Computed values

Compound; Space group; Functional; Volume [Å³ per atom]
Ta3In3Al2; #189; SevenNet-l3i5 (machine-learned potential); 18.8